- NiCo2Ge2 [P-6m2]: DFT-PBEsol (remark: not the ground state; without LO-TO splitting) highest zone-center phonon frequency 345 cm⁻¹